Relaxed structures from a DFT study of an adlayer of atomic F on Al/Ru-terminated RuAl(110)

They can include metastable forms and reference structures, such as a clean host or a free molecule. Learned potentials proposed many of the starting structures, and made any amorphous part.

A slab (Al32F8Ru32), relaxed in rev-vdW-DF2 with the first 32 atoms held:
72
Lattice="10.3674 0 0 -3.4558 9.7744 0 0 0 22.5" pbc="T T F"
Ru 0.864 1.222 6
Al 3.456 1.222 6
Ru 6.048 1.222 6
Al 8.639 1.222 6
Al 0 3.665 6
Ru 2.592 3.665 6
Al 5.184 3.665 6
Ru 7.776 3.665 6
Ru -0.864 6.109 6
Al 1.728 6.109 6
Ru 4.32 6.109 6
Al 6.912 6.109 6
Al -1.728 8.553 6
Ru 0.864 8.553 6
Al 3.456 8.553 6
Ru 6.048 8.553 6
Al 0 0 8.116
Ru 2.592 0 8.116
Al 5.184 0 8.116
Ru 7.776 0 8.116
Ru -0.864 2.444 8.116
Al 1.728 2.444 8.116
Ru 4.32 2.444 8.116
Al 6.912 2.444 8.116
Al -1.728 4.887 8.116
Ru 0.864 4.887 8.116
Al 3.456 4.887 8.116
Ru 6.048 4.887 8.116
Ru -2.592 7.331 8.116
Al 0 7.331 8.116
Ru 2.592 7.331 8.116
Al 5.184 7.331 8.116
Al 3.456 1.222 10.12
Al 8.639 1.222 10.121
Al 0 3.666 10.121
Al 5.184 3.666 10.12
Al 1.728 6.109 10.121
Al 6.912 6.109 10.12
Al -1.728 8.553 10.12
Al 3.456 8.553 10.121
Ru 0.864 1.222 10.325
Ru 6.048 1.222 10.325
Ru 2.591 3.666 10.326
Ru 7.776 3.665 10.325
Ru -0.864 6.109 10.325
Ru 4.319 6.109 10.325
Ru 0.865 8.552 10.325
Ru 6.047 8.553 10.325
Ru 2.593 -0.001 12.15
Ru -0.864 2.443 12.15
Ru 2.592 7.331 12.15
Ru 7.776 -0.001 12.15
Ru 4.32 2.444 12.15
Ru 0.865 4.887 12.15
Ru 6.048 4.887 12.15
Ru -2.592 7.331 12.15
Al 0.002 0 12.53
Al 5.185 0 12.531
Al 1.729 2.443 12.53
Al 6.912 2.443 12.529
Al -1.727 4.887 12.53
Al 3.457 4.887 12.53
Al 0.001 7.33 12.53
Al 5.185 7.33 12.53
F 0.846 1.236 13.793
F 6.053 1.218 13.792
F 2.571 3.681 13.792
F 7.784 3.661 13.792
F -0.858 6.106 13.792
F 4.302 6.123 13.793
F 0.872 8.549 13.792
F 6.027 8.568 13.792

A slab (Al32F8Ru32), relaxed in rev-vdW-DF2 with the first 32 atoms held:
72
Lattice="10.3674 0 0 -3.4558 9.7744 0 0 0 22.5" pbc="T T F"
Ru 0.864 1.222 6
Al 3.456 1.222 6
Ru 6.048 1.222 6
Al 8.639 1.222 6
Al 0 3.665 6
Ru 2.592 3.665 6
Al 5.184 3.665 6
Ru 7.776 3.665 6
Ru -0.864 6.109 6
Al 1.728 6.109 6
Ru 4.32 6.109 6
Al 6.912 6.109 6
Al -1.728 8.553 6
Ru 0.864 8.553 6
Al 3.456 8.553 6
Ru 6.048 8.553 6
Al 0 0 8.116
Ru 2.592 0 8.116
Al 5.184 0 8.116
Ru 7.776 0 8.116
Ru -0.864 2.444 8.116
Al 1.728 2.444 8.116
Ru 4.32 2.444 8.116
Al 6.912 2.444 8.116
Al -1.728 4.887 8.116
Ru 0.864 4.887 8.116
Al 3.456 4.887 8.116
Ru 6.048 4.887 8.116
Ru -2.592 7.331 8.116
Al 0 7.331 8.116
Ru 2.592 7.331 8.116
Al 5.184 7.331 8.116
Al 3.459 1.229 10.149
Al 8.638 1.231 10.111
Al 1.724 6.107 10.15
Al 6.912 6.102 10.111
Al 0 3.671 10.154
Ru 2.591 3.667 10.221
Al 5.183 3.659 10.153
Al 3.458 8.549 10.152
Al -1.733 8.555 10.151
Ru 0.862 1.207 10.283
Ru 6.047 1.213 10.309
Ru 7.776 3.666 10.314
Ru -0.863 6.116 10.307
Ru 4.322 6.123 10.283
Ru 6.047 8.553 10.32
Ru 0.863 8.555 10.393
Ru 7.836 0.049 12.155
Ru 9.488 2.389 12.166
Ru 4.174 2.56 12.203
Ru 1.014 4.769 12.201
Ru 6.068 4.938 12.166
Ru 2.53 7.347 12.203
Ru 7.72 7.279 12.156
Ru -0.798 9.757 12.199
Al 1.673 2.376 12.428
Al -1.635 4.815 12.449
Al 3.516 4.954 12.431
Al 6.824 2.511 12.45
Al 5.111 7.38 12.453
Al -3.376 9.721 12.455
Al 5.316 0.103 12.56
Al -0.127 7.224 12.558
F 7.775 3.666 13.695
F 6.046 8.555 13.718
F 0.743 1.155 13.75
F 6.435 1.275 13.774
F -1.251 6.053 13.772
F 4.429 6.181 13.751
F 4.139 0.032 13.875
F 1.046 7.296 13.876

A slab (Al32F10Ru32), relaxed in rev-vdW-DF2 with the first 32 atoms held:
74
Lattice="10.3674 0 0 -3.4558 9.7744 0 0 0 22.5" pbc="T T F"
Ru 0.864 1.222 6
Al 3.456 1.222 6
Ru 6.048 1.222 6
Al 8.639 1.222 6
Al 0 3.665 6
Ru 2.592 3.665 6
Al 5.184 3.665 6
Ru 7.776 3.665 6
Ru -0.864 6.109 6
Al 1.728 6.109 6
Ru 4.32 6.109 6
Al 6.912 6.109 6
Al -1.728 8.553 6
Ru 0.864 8.553 6
Al 3.456 8.553 6
Ru 6.048 8.553 6
Al 0 0 8.116
Ru 2.592 0 8.116
Al 5.184 0 8.116
Ru 7.776 0 8.116
Ru -0.864 2.444 8.116
Al 1.728 2.444 8.116
Ru 4.32 2.444 8.116
Al 6.912 2.444 8.116
Al -1.728 4.887 8.116
Ru 0.864 4.887 8.116
Al 3.456 4.887 8.116
Ru 6.048 4.887 8.116
Ru -2.592 7.331 8.116
Al 0 7.331 8.116
Ru 2.592 7.331 8.116
Al 5.184 7.331 8.116
Al 3.456 1.222 10.062
Al 8.639 1.222 10.149
Al 0.002 3.664 10.097
Al 5.201 3.69 10.109
Al 1.728 6.109 10.149
Al -1.745 8.528 10.109
Al 3.453 8.554 10.097
Al 6.912 6.109 10.194
Ru 0.857 1.22 10.333
Ru 6.055 1.224 10.333
Ru 7.775 3.65 10.339
Ru 2.592 3.672 10.334
Ru -0.85 6.115 10.339
Ru 4.305 6.103 10.339
Ru 0.864 8.546 10.333
Ru 6.048 8.569 10.339
Ru 2.636 0.062 12.075
Ru 4.275 2.382 12.075
Ru -0.867 2.526 12.145
Ru 0.785 4.862 12.146
Ru 2.671 7.356 12.146
Ru 4.323 9.691 12.145
Ru 5.936 4.728 12.241
Ru -2.48 7.49 12.241
Al 8.401 5.057 12.365
Al 5.423 7.162 12.365
Al 5.174 0.007 12.562
Al -0.028 0.151 12.577
Al 6.939 2.292 12.577
Al 1.737 2.437 12.562
Al 3.304 4.864 12.578
Al 0.152 7.355 12.577
F -1.011 4.379 13.678
F 4.465 7.836 13.678
F 6.239 0.9 13.802
F 0.673 1.542 13.803
F 2.222 3.741 13.802
F 1.232 8.477 13.802
F 6.856 3.463 13.892
F 4.436 5.173 13.893
F -0.98 7.041 13.892
F 6.963 8.754 13.892

A slab (Al32F10Ru32), relaxed in rev-vdW-DF2 with the first 32 atoms held:
74
Lattice="10.3674 0 0 -3.4558 9.7744 0 0 0 22.5" pbc="T T F"
Ru 0.864 1.222 6
Al 3.456 1.222 6
Ru 6.048 1.222 6
Al 8.639 1.222 6
Al 0 3.665 6
Ru 2.592 3.665 6
Al 5.184 3.665 6
Ru 7.776 3.665 6
Ru -0.864 6.109 6
Al 1.728 6.109 6
Ru 4.32 6.109 6
Al 6.912 6.109 6
Al -1.728 8.553 6
Ru 0.864 8.553 6
Al 3.456 8.553 6
Ru 6.048 8.553 6
Al 0 0 8.116
Ru 2.592 0 8.116
Al 5.184 0 8.116
Ru 7.776 0 8.116
Ru -0.864 2.444 8.116
Al 1.728 2.444 8.116
Ru 4.32 2.444 8.116
Al 6.912 2.444 8.116
Al -1.728 4.887 8.116
Ru 0.864 4.887 8.116
Al 3.456 4.887 8.116
Ru 6.048 4.887 8.116
Ru -2.592 7.331 8.116
Al 0 7.331 8.116
Ru 2.592 7.331 8.116
Al 5.184 7.331 8.116
Al 8.609 1.213 10.114
Al -0.033 3.706 10.096
Al 5.159 3.672 10.148
Al 6.881 6.101 10.114
Al -1.761 8.593 10.096
Al 3.431 8.559 10.148
Al 3.456 1.241 10.183
Al 1.728 6.129 10.183
Ru 0.863 1.249 10.346
Ru 6.055 1.237 10.293
Ru 2.566 3.64 10.309
Ru 7.765 3.668 10.315
Ru -0.865 6.136 10.345
Ru 4.328 6.124 10.293
Ru 0.838 8.527 10.309
Ru 6.037 8.555 10.316
Ru -0.802 2.394 12.093
Ru -2.53 7.282 12.094
Ru 7.8 0.016 12.18
Ru 4.389 2.513 12.236
Ru 0.843 4.74 12.184
Ru 6.072 4.903 12.18
Ru 2.662 7.4 12.235
Ru -0.885 9.627 12.184
Al 5.064 0.124 12.31
Al 3.337 5.011 12.31
Al 7.033 2.438 12.541
Al -1.701 4.814 12.479
Al 5.305 7.325 12.542
Al -3.429 9.7 12.48
Al 1.865 2.264 12.602
Al 0.137 7.152 12.601
F 0.61 1.186 13.738
F 7.673 3.882 13.749
F 4.245 4.324 13.661
F -1.114 6.071 13.737
F 2.518 9.212 13.66
F 5.884 2.004 13.835
F 4.155 6.891 13.836
F 5.943 8.77 13.75
F 1.723 3.526 13.852
F -0.004 8.412 13.852

A slab (Al32F10Ru32), relaxed in rev-vdW-DF2 with the first 32 atoms held:
74
Lattice="10.3674 0 0 -3.4558 9.7744 0 0 0 22.5" pbc="T T F"
Ru 0.864 1.222 6
Al 3.456 1.222 6
Ru 6.048 1.222 6
Al 8.639 1.222 6
Al 0 3.665 6
Ru 2.592 3.665 6
Al 5.184 3.665 6
Ru 7.776 3.665 6
Ru -0.864 6.109 6
Al 1.728 6.109 6
Ru 4.32 6.109 6
Al 6.912 6.109 6
Al -1.728 8.553 6
Ru 0.864 8.553 6
Al 3.456 8.553 6
Ru 6.048 8.553 6
Al 0 0 8.116
Ru 2.592 0 8.116
Al 5.184 0 8.116
Ru 7.776 0 8.116
Ru -0.864 2.444 8.116
Al 1.728 2.444 8.116
Ru 4.32 2.444 8.116
Al 6.912 2.444 8.116
Al -1.728 4.887 8.116
Ru 0.864 4.887 8.116
Al 3.456 4.887 8.116
Ru 6.048 4.887 8.116
Ru -2.592 7.331 8.116
Al 0 7.331 8.116
Ru 2.592 7.331 8.116
Al 5.184 7.331 8.116
Al 3.455 1.222 10.093
Al 8.64 1.222 10.074
Al 0.007 3.632 10.092
Al 5.183 3.665 10.101
Al 6.912 6.109 10.15
Al -1.727 8.555 10.101
Al 3.449 8.588 10.092
Al 1.728 6.11 10.155
Ru 0.875 1.2 10.288
Ru 6.037 1.246 10.288
Ru 2.588 3.679 10.362
Ru 7.763 3.688 10.351
Ru -0.863 6.1 10.435
Ru 4.319 6.12 10.435
Ru 0.868 8.541 10.361
Ru 6.061 8.53 10.351
Ru 2.653 0.014 12.097
Ru 7.848 0.06 12.096
Ru 4.259 2.432 12.096
Ru 9.43 2.385 12.095
Ru 0.69 4.826 12.154
Ru 5.893 4.877 12.159
Ru -2.436 7.342 12.159
Ru 2.766 7.394 12.154
Al 0.064 0.018 12.527
Al 5.27 0.056 12.484
Al 1.642 2.389 12.483
Al 6.847 2.426 12.529
Al 3.186 4.865 12.649
Al 8.402 4.819 12.664
Al 0.269 7.355 12.65
Al 5.422 7.4 12.664
F 1.108 1.041 13.762
F 5.796 1.409 13.763
F 2.339 3.478 13.796
F 7.308 3.673 13.834
F 6.514 8.549 13.834
F 1.106 8.75 13.796
F -0.711 4.816 13.906
F 4.463 4.905 13.868
F -1.008 7.312 13.868
F 4.168 7.402 13.906

A slab (Al32F10Ru32), relaxed in rev-vdW-DF2 with the first 32 atoms held:
74
Lattice="10.3674 0 0 -3.4558 9.7744 0 0 0 22.5" pbc="T T F"
Ru 0.864 1.222 6
Al 3.456 1.222 6
Ru 6.048 1.222 6
Al 8.639 1.222 6
Al 0 3.665 6
Ru 2.592 3.665 6
Al 5.184 3.665 6
Ru 7.776 3.665 6
Ru -0.864 6.109 6
Al 1.728 6.109 6
Ru 4.32 6.109 6
Al 6.912 6.109 6
Al -1.728 8.553 6
Ru 0.864 8.553 6
Al 3.456 8.553 6
Ru 6.048 8.553 6
Al 0 0 8.116
Ru 2.592 0 8.116
Al 5.184 0 8.116
Ru 7.776 0 8.116
Ru -0.864 2.444 8.116
Al 1.728 2.444 8.116
Ru 4.32 2.444 8.116
Al 6.912 2.444 8.116
Al -1.728 4.887 8.116
Ru 0.864 4.887 8.116
Al 3.456 4.887 8.116
Ru 6.048 4.887 8.116
Ru -2.592 7.331 8.116
Al 0 7.331 8.116
Ru 2.592 7.331 8.116
Al 5.184 7.331 8.116
Al 3.447 1.255 10.145
Al 8.597 1.252 10.081
Al -0.006 3.724 10.143
Al 6.877 6.106 10.145
Al 3.399 8.538 10.144
Al 5.17 3.675 10.151
Al 1.701 6.128 10.202
Al -1.758 8.574 10.153
Ru 0.841 1.231 10.34
Ru 6.036 1.212 10.3
Ru 2.566 3.647 10.278
Ru 7.78 3.679 10.3
Ru -0.885 6.113 10.286
Ru 4.328 6.14 10.278
Ru 0.854 8.572 10.286
Ru 6.032 8.571 10.34
Ru -0.806 2.354 12.097
Ru 4.424 9.75 12.097
Ru 2.685 0.017 12.177
Ru 4.345 2.452 12.205
Ru 6.048 4.861 12.205
Ru 7.791 7.237 12.177
Ru 0.828 4.805 12.276
Al 3.363 4.953 12.251
Al -0.035 7.356 12.312
Ru 2.658 7.391 12.277
Al 7 2.382 12.426
Al 5.32 0.03 12.522
Al 8.657 4.748 12.521
Al -3.286 9.654 12.526
Al 1.798 2.386 12.565
Al 5.262 7.284 12.565
F 4.287 4.298 13.625
F 0.586 1.243 13.733
F 5.986 1.45 13.717
F 7.54 3.646 13.717
F 0.85 6.729 13.704
F 5.936 8.807 13.733
F -1.696 5.984 13.814
F 0.703 9.378 13.815
F 1.746 3.564 13.898
F 4.135 6.94 13.898

A slab (Al32F12Ru32), relaxed in rev-vdW-DF2 with the first 32 atoms held:
76
Lattice="10.3674 0 0 -3.4558 9.7744 0 0 0 22.5" pbc="T T F"
Ru 0.864 1.222 6
Al 3.456 1.222 6
Ru 6.048 1.222 6
Al 8.639 1.222 6
Al 0 3.665 6
Ru 2.592 3.665 6
Al 5.184 3.665 6
Ru 7.776 3.665 6
Ru -0.864 6.109 6
Al 1.728 6.109 6
Ru 4.32 6.109 6
Al 6.912 6.109 6
Al -1.728 8.553 6
Ru 0.864 8.553 6
Al 3.456 8.553 6
Ru 6.048 8.553 6
Al 0 0 8.116
Ru 2.592 0 8.116
Al 5.184 0 8.116
Ru 7.776 0 8.116
Ru -0.864 2.444 8.116
Al 1.728 2.444 8.116
Ru 4.32 2.444 8.116
Al 6.912 2.444 8.116
Al -1.728 4.887 8.116
Ru 0.864 4.887 8.116
Al 3.456 4.887 8.116
Ru 6.048 4.887 8.116
Ru -2.592 7.331 8.116
Al 0 7.331 8.116
Ru 2.592 7.331 8.116
Al 5.184 7.331 8.116
Al 3.456 1.221 10.093
Al 0.051 3.63 10.053
Al 5.227 3.69 10.128
Al -1.737 8.504 10.128
Al 3.471 8.541 10.066
Al 8.639 1.222 10.186
Al 1.727 6.11 10.187
Al 6.9 6.117 10.207
Ru 6.058 1.221 10.29
Ru 7.797 3.66 10.293
Ru -0.853 6.091 10.292
Ru 0.867 8.543 10.29
Ru 0.842 1.189 10.357
Ru 2.616 3.697 10.356
Ru 4.285 6.099 10.369
Ru 6.045 8.588 10.369
Ru 2.613 0.016 12.087
Ru 4.312 2.419 12.087
Ru -0.787 2.674 12.184
Ru 0.673 4.739 12.185
Ru 2.69 7.513 12.19
Ru 4.181 9.621 12.187
Ru 5.987 4.766 12.254
Ru -2.498 7.43 12.254
Al 5.091 0.066 12.435
Al 6.922 2.349 12.418
Al 8.418 5.044 12.381
Al 5.396 7.181 12.376
Al 0.094 7.352 12.417
Al 1.772 2.413 12.478
Al 0.085 0.061 12.672
Al 3.427 4.788 12.671
F 9.132 0.923 13.545
F 2.176 5.744 13.548
F 6.1 0.988 13.696
F 1.104 8.584 13.698
F 1.331 1.112 13.752
F 2.853 3.261 13.752
F 6.893 3.42 13.821
F -1.075 4.434 13.79
F -0.927 7.031 13.821
F 4.538 7.782 13.782
F 4.632 5.172 13.918
F 7.031 8.572 13.919

A slab (Al32F12Ru32), relaxed in rev-vdW-DF2 with the first 32 atoms held:
76
Lattice="10.3674 0 0 -3.4558 9.7744 0 0 0 22.5" pbc="T T F"
Ru 0.864 1.222 6
Al 3.456 1.222 6
Ru 6.048 1.222 6
Al 8.639 1.222 6
Al 0 3.665 6
Ru 2.592 3.665 6
Al 5.184 3.665 6
Ru 7.776 3.665 6
Ru -0.864 6.109 6
Al 1.728 6.109 6
Ru 4.32 6.109 6
Al 6.912 6.109 6
Al -1.728 8.553 6
Ru 0.864 8.553 6
Al 3.456 8.553 6
Ru 6.048 8.553 6
Al 0 0 8.116
Ru 2.592 0 8.116
Al 5.184 0 8.116
Ru 7.776 0 8.116
Ru -0.864 2.444 8.116
Al 1.728 2.444 8.116
Ru 4.32 2.444 8.116
Al 6.912 2.444 8.116
Al -1.728 4.887 8.116
Ru 0.864 4.887 8.116
Al 3.456 4.887 8.116
Ru 6.048 4.887 8.116
Ru -2.592 7.331 8.116
Al 0 7.331 8.116
Ru 2.592 7.331 8.116
Al 5.184 7.331 8.116
Al 3.385 1.254 10.044
Al 8.684 1.233 10.12
Al 5.133 3.69 10.085
Al 1.749 6.084 10.073
Al 6.845 6.168 10.059
Al 3.493 8.548 10.082
Al -1.763 8.561 10.126
Al 0.016 3.637 10.171
Ru 0.833 1.209 10.299
Ru 2.579 3.694 10.295
Ru 4.301 6.106 10.295
Ru 6.037 8.558 10.303
Ru 6.068 1.225 10.526
Ru 7.791 3.706 10.497
Ru -0.87 6.083 10.538
Ru 0.878 8.527 10.512
Ru 7.66 0.084 12.119
Ru 4.455 2.303 12.059
Ru 6.361 4.732 12.107
Ru 0.87 5.077 12.124
Ru -2.456 7.029 12.133
Ru 2.549 7.396 12.051
Ru -0.679 9.75 12.078
Ru 9.405 2.447 12.199
Al 1.581 2.558 12.315
Al 5.251 7.281 12.395
Al 3.658 4.818 12.454
Al -3.321 9.592 12.471
Al -0.033 7.518 13.057
Al 1.761 9.765 13.14
F 2.541 1.814 13.594
F 4.267 6.29 13.625
F 5.925 8.449 13.65
F 7.702 1.665 13.712
F 2.478 4.42 13.721
F 0.041 1.03 13.754
Al 6.203 2.613 13.819
F 0.033 6.062 13.998
F -1.255 3.836 14.07
Al 7.788 4.931 14.226
F 1.125 8.432 14.25
F 5.471 1.11 14.63
F 6.699 3.688 15.165
F 7.846 6.252 15.243

A slab (Al32F12Ru32), relaxed in rev-vdW-DF2 with the first 32 atoms held:
76
Lattice="10.3674 0 0 -3.4558 9.7744 0 0 0 22.5" pbc="T T F"
Ru 0.864 1.222 6
Al 3.456 1.222 6
Ru 6.048 1.222 6
Al 8.639 1.222 6
Al 0 3.665 6
Ru 2.592 3.665 6
Al 5.184 3.665 6
Ru 7.776 3.665 6
Ru -0.864 6.109 6
Al 1.728 6.109 6
Ru 4.32 6.109 6
Al 6.912 6.109 6
Al -1.728 8.553 6
Ru 0.864 8.553 6
Al 3.456 8.553 6
Ru 6.048 8.553 6
Al 0 0 8.116
Ru 2.592 0 8.116
Al 5.184 0 8.116
Ru 7.776 0 8.116
Ru -0.864 2.444 8.116
Al 1.728 2.444 8.116
Ru 4.32 2.444 8.116
Al 6.912 2.444 8.116
Al -1.728 4.887 8.116
Ru 0.864 4.887 8.116
Al 3.456 4.887 8.116
Ru 6.048 4.887 8.116
Ru -2.592 7.331 8.116
Al 0 7.331 8.116
Ru 2.592 7.331 8.116
Al 5.184 7.331 8.116
Al 3.497 1.159 10.104
Ru 0.843 1.297 10.136
Al -0.041 3.809 10.1
Al -1.654 8.58 10.139
Al 3.437 8.585 10.107
Al 8.628 1.23 10.213
Ru 2.535 3.578 10.237
Al 5.248 3.643 10.223
Al 1.671 6.093 10.225
Al 6.922 6.077 10.185
Ru 6.095 8.524 10.203
Ru 7.827 3.624 10.313
Ru 4.361 6.108 10.298
Ru 0.894 8.538 10.342
Ru 6.081 1.254 10.445
Ru -0.969 6.16 10.511
Ru -0.187 2.472 12.116
Ru 3.545 4.645 12.15
Ru 2.966 7.218 12.243
Ru 4.725 9.205 12.186
Ru 1.906 0.742 12.254
Ru 3.938 2.257 12.267
Ru -2.929 8.52 12.304
Ru 0.937 4.767 12.354
Al 0.257 7.369 12.55
Al 2.075 9.651 12.536
Al 7.515 1.991 12.759
Al 8.214 5.393 12.82
F 7.248 3.75 13.204
F -1.238 7.212 13.581
F 0.789 8.894 13.616
F 5.939 1.323 13.695
F -0.866 4.727 13.815
F 6.75 6.167 13.784
Al 1.829 2.751 13.865
Al 5.351 7.408 13.88
Al 9.896 0.565 14.003
F 8.444 1.596 14.44
Al 2.624 5.75 14.413
F 0.737 1.611 15.007
F 4.374 6.345 15
F 6.021 8.777 15.045
F 2.427 3.967 15.112
F 1.666 6.556 15.516

A slab (Al32F12Ru32), relaxed in rev-vdW-DF2 with the first 32 atoms held:
76
Lattice="10.3674 0 0 -3.4558 9.7744 0 0 0 22.5" pbc="T T F"
Ru 0.864 1.222 6
Al 3.456 1.222 6
Ru 6.048 1.222 6
Al 8.639 1.222 6
Al 0 3.665 6
Ru 2.592 3.665 6
Al 5.184 3.665 6
Ru 7.776 3.665 6
Ru -0.864 6.109 6
Al 1.728 6.109 6
Ru 4.32 6.109 6
Al 6.912 6.109 6
Al -1.728 8.553 6
Ru 0.864 8.553 6
Al 3.456 8.553 6
Ru 6.048 8.553 6
Al 0 0 8.116
Ru 2.592 0 8.116
Al 5.184 0 8.116
Ru 7.776 0 8.116
Ru -0.864 2.444 8.116
Al 1.728 2.444 8.116
Ru 4.32 2.444 8.116
Al 6.912 2.444 8.116
Al -1.728 4.887 8.116
Ru 0.864 4.887 8.116
Al 3.456 4.887 8.116
Ru 6.048 4.887 8.116
Ru -2.592 7.331 8.116
Al 0 7.331 8.116
Ru 2.592 7.331 8.116
Al 5.184 7.331 8.116
Al 3.395 1.165 10.108
Al 8.634 1.27 10.091
Al 0.01 3.674 10.086
Al 5.201 3.72 10.111
Al 1.723 6.111 10.141
Al 3.404 8.54 10.088
Al -1.721 8.591 10.122
Al 6.88 6.113 10.192
Ru 6.041 1.241 10.316
Ru 7.775 3.668 10.325
Ru -0.877 6.122 10.296
Ru 4.311 6.111 10.326
Ru 0.858 8.536 10.292
Ru 2.608 3.637 10.397
Ru 6.044 8.59 10.394
Ru 0.838 1.212 10.472
Ru 4.352 2.337 12.012
Ru 4.381 9.749 12.036
Ru 9.459 2.562 12.108
Ru 0.803 4.875 12.116
Ru 2.735 7.319 12.177
Ru -2.48 7.484 12.172
Ru 5.955 4.735 12.253
Al 8.409 5.092 12.345
Ru -0.787 9.719 12.264
Al 1.838 9.678 12.427
Al 5.412 7.178 12.47
Al 0.214 7.3 12.489
Al 6.939 2.312 12.579
Al 3.329 4.845 12.576
Al 1.673 2.492 12.684
Al -0.079 0.227 12.853
F -1.031 4.316 13.625
F 5.841 1.151 13.704
F 2.917 1.667 13.706
F 0.865 8.732 13.723
F 2.031 3.974 13.792
F -0.944 6.867 13.767
F 4.244 7.244 13.792
F -2.359 9.093 13.827
F 0.393 1.767 13.872
F 6.896 3.503 13.875
F 4.472 4.769 13.901
F 5.501 9.504 13.914

A slab (Al32F14Ru32), relaxed in rev-vdW-DF2 with the first 32 atoms held:
78
Lattice="10.3674 0 0 -3.4558 9.7744 0 0 0 22.5" pbc="T T F"
Ru 0.864 1.222 6
Al 3.456 1.222 6
Ru 6.048 1.222 6
Al 8.639 1.222 6
Al 0 3.665 6
Ru 2.592 3.665 6
Al 5.184 3.665 6
Ru 7.776 3.665 6
Ru -0.864 6.109 6
Al 1.728 6.109 6
Ru 4.32 6.109 6
Al 6.912 6.109 6
Al -1.728 8.553 6
Ru 0.864 8.553 6
Al 3.456 8.553 6
Ru 6.048 8.553 6
Al 0 0 8.116
Ru 2.592 0 8.116
Al 5.184 0 8.116
Ru 7.776 0 8.116
Ru -0.864 2.444 8.116
Al 1.728 2.444 8.116
Ru 4.32 2.444 8.116
Al 6.912 2.444 8.116
Al -1.728 4.887 8.116
Ru 0.864 4.887 8.116
Al 3.456 4.887 8.116
Ru 6.048 4.887 8.116
Ru -2.592 7.331 8.116
Al 0 7.331 8.116
Ru 2.592 7.331 8.116
Al 5.184 7.331 8.116
Al 3.486 1.237 10.04
Al 8.634 1.217 10.016
Al 5.132 3.706 10.038
Al 0.027 3.687 10.11
Al 1.738 6.124 10.13
Al 6.879 6.198 10.117
Al -1.759 8.465 10.168
Al 3.439 8.482 10.157
Ru 4.32 6.118 10.268
Ru 2.581 3.613 10.398
Ru 7.781 3.659 10.445
Ru -0.872 6.056 10.381
Ru 0.829 8.586 10.352
Ru 6.038 8.62 10.394
Ru 0.864 1.202 10.542
Ru 6.081 1.226 10.455
Ru 2.537 0.235 12.023
Ru 9.534 2.287 11.996
Ru 4.475 2.44 12.018
Ru 6.278 4.621 12.033
Ru 7.648 0.214 12.055
Ru 0.845 4.908 12.166
Ru 2.544 7.279 12.193
Ru 7.761 7.155 12.271
Al 3.603 4.896 12.396
Al 5.168 7.237 12.402
Al -0.134 7.566 12.488
Al 1.707 9.708 12.668
Al -1.636 4.662 12.858
Al 6.78 9.5 12.947
Al 1.832 2.748 13.111
F 4.179 6.198 13.667
F 0.756 6.576 13.661
F 5.307 8.562 13.709
F 0.417 8.97 13.749
F -0.254 1.229 13.834
F 3.365 3.658 13.76
F 2.219 1.288 13.948
F 5.182 1.363 13.877
Al 6.686 2.697 14.034
F -1.729 6.03 13.957
F -2.626 8.536 14.043
F 7.517 1.147 14.056
F 8.389 3.457 14.174
F 0.929 3.806 14.161
F 5.984 3.417 15.357

A slab (Al32F14Ru32), relaxed in rev-vdW-DF2 with the first 32 atoms held:
78
Lattice="10.3674 0 0 -3.4558 9.7744 0 0 0 22.5" pbc="T T F"
Ru 0.864 1.222 6
Al 3.456 1.222 6
Ru 6.048 1.222 6
Al 8.639 1.222 6
Al 0 3.665 6
Ru 2.592 3.665 6
Al 5.184 3.665 6
Ru 7.776 3.665 6
Ru -0.864 6.109 6
Al 1.728 6.109 6
Ru 4.32 6.109 6
Al 6.912 6.109 6
Al -1.728 8.553 6
Ru 0.864 8.553 6
Al 3.456 8.553 6
Ru 6.048 8.553 6
Al 0 0 8.116
Ru 2.592 0 8.116
Al 5.184 0 8.116
Ru 7.776 0 8.116
Ru -0.864 2.444 8.116
Al 1.728 2.444 8.116
Ru 4.32 2.444 8.116
Al 6.912 2.444 8.116
Al -1.728 4.887 8.116
Ru 0.864 4.887 8.116
Al 3.456 4.887 8.116
Ru 6.048 4.887 8.116
Ru -2.592 7.331 8.116
Al 0 7.331 8.116
Ru 2.592 7.331 8.116
Al 5.184 7.331 8.116
Al 3.557 1.135 9.991
Al -0.063 3.725 10.071
Al 1.708 6.148 10.101
Al 3.369 8.62 10.136
Al 8.574 1.241 10.153
Al 5.223 3.661 10.154
Ru 4.368 6.125 10.17
Al 6.986 6.074 10.166
Al -1.743 8.499 10.194
Ru 5.977 8.479 10.24
Ru -0.847 6.117 10.313
Ru 7.771 3.677 10.382
Ru 0.835 8.57 10.419
Ru 0.963 1.274 10.465
Ru 6.023 1.252 10.509
Ru 2.616 3.536 10.474
Ru 2.536 0.365 12.122
Ru 3.999 2.157 12.127
Ru -0.418 2.326 12.08
Ru 1.247 4.556 12.131
Ru 2.958 7.032 12.115
Ru 4.614 9.55 12.189
Ru 5.455 5.58 12.29
Al -1.394 4.801 12.417
Ru 6.588 7.547 12.373
Al 0.349 7.058 12.458
Al 6.975 2.716 12.618
Al 2.033 9.266 13.075
F 5.475 3.465 13.326
F -0.937 6.218 13.524
F 7.906 4.057 13.651
F 0.416 8.423 13.689
F -2.505 8.949 13.704
F 4.943 0.981 13.793
F 7.532 1.506 13.76
Al 3.165 5.33 13.84
Al 9.839 0.127 13.944
Al 4.336 7.909 14.148
F 2.244 1.654 14.169
Al 1.176 3.018 14.37
F 2.874 8.804 14.725
F -0.13 1.498 14.929
F 2.898 3.984 14.906
F 4.011 6.41 15.14
F 5.562 8.797 15.197
F 0.382 3.966 15.502
